First-principles data

We ran PBEsol on TaRuO4 (Cmmm, orthorhombic) (lattice fixed to that of TaNbO4) and found that its average DOS within approximately ±0.2 eV of the Fermi level is 0.587 states/eV per atom.
We ran PBE on Ni3Al4 (C2/m, monoclinic) and found that its average DOS within approximately ±0.2 eV of the Fermi level is 0.510 states/eV per atom.
When Co4C2AsCl (P-6m2, hexagonal) (pressurized to 2 GPa) is calculated with PBEsol, the average DOS within approximately ±0.2 eV of the Fermi level is 0.471 states/eV per atom.
We ran PBEsol on HfTiGeSi3 (C2, monoclinic) (-1% [100] uniaxial strain) and found that its average DOS within approximately ±0.2 eV of the Fermi level is 0.347 states/eV per atom, its elastic strain energy is 1.237 meV atom⁻¹ and its uniaxial stress (+ tensile, − compressive) is -2.780 GPa.
When LaRuFe2O6 (R3, rhombohedral) is calculated with r²SCAN, the average DOS within approximately ±0.2 eV of the Fermi level is 0.421 states/eV per atom, the spin polarisation near the Fermi level is -99.51 % and the largest local spin magnetic moment μ_spin is 3.860 Bohr magnetons.
When TiPdSi4 (F222, orthorhombic) (pressurized to 20 GPa) is calculated with LDA (VWN), the average DOS within approximately ±0.2 eV of the Fermi level is 0.539 states/eV per atom.
We ran r²SCAN on InP (indium phosphide) (I4/mcm, tetragonal) and found that its average DOS within approximately ±0.2 eV of the Fermi level is 0.487 states/eV per atom.
We ran r2SCAN+D3(BJ) on In (Im-3m) and found that its average DOS within approximately ±0.2 eV of the Fermi level is 0.431 states/eV per atom, its Fermi-surface average of v_F is 16.15 10⁵ m/s, its stiffness matrix element C11 is 39.51 GPa, its stiffness matrix element C12 is 45.36 GPa and its stiffness matrix element C44 is 7.78 GPa.